Calculated properties

ordered In0.125Al0.875N (No. 8), K_In, chemically ordered alloy; HSE06 (remark: this charge state isn't settled); distance from the K atom to its nearest neighbour, N (charge -2): 2.34 Å; displacement of the K atom from the lattice site (charge -2): 0.17 Å